Calculated properties

DD-r2SCAN gives an interstitial Cu atom adjacent to S on the O site (Cuᵢ–S_{O}) in monoclinic hafnium dioxide (energetically preferred configuration in each charge state) (remark: not checked against measurements) a relaxation volume for q = +1, EF at the VBM of 6.8 Å³, a ΔV_rel (q = +1, EF = EC) of 8.0 Å³, a dE_f/dε_∥ ((001) biaxial strain, tension positive, charge state +1, EF = E_VBM) of -358 meV/% and a strain sensitivity of the charged-state formation energy at the VBM, q = +1, uniaxial tensile stress along [100], signed per unit tensile strain of 1 meV/%.
DD-r2SCAN gives antisite Si on the C sublattice adjacent to antisite Si on the C sublattice (Si_{C}–Si_{C}) in 4H-carborundum (energetically preferred configuration in each charge state) (remark: not checked against measurements) a relaxation volume for q = +2, EF at the VBM of 26.8 Å³, a ΔV_rel (q = +2, EF = EC) of 27.7 Å³, a dE_f/dε_∥ ((001) biaxial strain, tension positive, charge state +2, EF = E_VBM) of -617 meV/%, a strain derivative of the defect formation energy for uniaxial stress along [100] (tensile strain positive), charge state +2, EF at the VBM, minimum over defect orientations of -357 meV/% and a maximum strain derivative of the defect formation energy over orientations, uniaxial tension along [100], charge state +2, Fermi level at the VBM of -25 meV/%.